CsMnAuSe$_{2}$ (cesium manganese gold selenide) (Cmme) by hybrid DFT (HSE06) -> calculated smallest direct band-gap energy E$_{g}$,dir 2.52 eV